First-principles data

Crystal; Symmetry; System; Theory; Remark; Result
WGeO4; Pnna; -2% biaxial strain in the (001) plane; PET-MAD-S 1.6 (machine-learned potential); -; volume 12.7 Å³ per atom
HfPd2Se6; C2/m; -2% biaxial strain in the (010) plane; r2SCAN-L; -; calculated band gap 0.00 eV
Fe2Co4Si3Ge; Pmm2; +1% uniaxial strain along [001]; DFT-PBEsol; -; "longest distance from Si to its first shell of neighbours 2.552 Å; mean transverse strain -0.251 %"
Co3Cu3Sn2; Pmmm; +1% uniaxial strain along [010]; DFT-PBEsol; -; "lattice constant a 3.759 Å; lattice constant b 3.818 Å; lattice constant c 7.193 Å; density 9.729 g/cm³; mean distance to the nearest neighbour 2.597 Å; shortest distance from Sn to its first shell of neighbours 2.601 Å"
La3Fe2Ge2; Immm; -; DFT-PBEsol; without LO-TO splitting; top optical phonon 345 cm⁻¹
orthorhombic V3B4; Immm; +3% uniaxial deformation along [001], cell otherwise fixed; EV93; -; density of states within about 0.2 eV of the Fermi level 0.428 states/eV per atom
trigonal HfPd2O6; P-31m; -; mBEEF; -; hole mass (harmonic mean over directions) 1.473 m_e
rhombohedral CuAl2Se4; R-3m; -; r2SCAN+D3(BJ); -; volume 22.5 Å³ per atom
orthorhombic Sr3CaAu6Ag2; F222; 1 GPa; DFT-PBEsol; -; density of states within about 0.4 eV of the Fermi level 0.347 states/eV per atom
orthorhombic IrPtRh4Ni2Al8; Imm2; -; vdW-DF-cx; -; calculated band gap 0.00 eV
tetragonal Ca2MgAg4Cd3; P-4m2; -; DFT-PBEsol; -; bulk modulus 57 GPa
tetragonal FeCoNi6; P4/mmm; -; DFT-PBEsol; -; "density 9.231 g/cm³; mean distance to the nearest neighbour 2.452 Å; lattice constant a 4.921 Å; lattice constant c 3.468 Å; mean distance from the Co site to its 12 nearest neighbours 2.453 Å"
monoclinic ordered CdSe0.75Te0.25; Cm; +2.4% biaxial (100) strain at constant perpendicular cell length; HSE06@PBE; -; calculated smallest direct gap 1.032 eV
AlB2As3; P63mc; on the lattice of AlB2P3; DFT-PBEsol; -; density of states within about 0.4 eV of the Fermi level 0.184 states/eV per atom
cubic TiReCo4; F-43m; -; MACE-MPA-0 (machine-learned potential); -; "longitudinal speed of sound in a polycrystal 5.682 km/s; transverse speed of sound in a polycrystal 3.008 km/s; elastic Debye temperature 436.5 K"
trigonal TaFeTe2; P3m1; uud state; PBEsol+SOC; -; net moment 0.07 μB per atom
hexagonal Mn6NiBi2; P-62m; -3% equibiaxial strain in (10-10); optB88-vdW; -; net moment 0.04 μB per atom
tetragonal WGe; P4/nmm; -; DFT (r2SCAN); -; volume 15.2 Å³ per atom
rhombohedral GaAl4PAs4; R3m; sheared by +3.38% between the [1-100] and [11-20] axes; DFT (r2SCAN); -; "mean distance to the nearest neighbour 2.418 Å; shortest distance from Al to its first shell of neighbours 2.374 Å; longest distance from Al to its first shell of neighbours 2.460 Å"
monoclinic ZnInGeAs3; Cm; +3% equibiaxial strain in (001); DFT (r2SCAN); -; volume 25.4 Å³ per atom
orthorhombic CO2; Pbcn; 2 GPa; HSE06+D3; -; calculated band gap 8.48 eV
monoclinic Y6As2Sb3Bi; C2/m; -; DFT (r2SCAN); -; energy of formation -1.48 eV per atom
tetragonal SrIr4P3; P4/mmm; -; rSCAN; -; density of states within about 0.2 eV of the Fermi level 0.328 states/eV per atom
orthorhombic V4MoSi3; Cmmm; 2 GPa; DFT (r2SCAN); doubtful; lattice constant c 3.466 Å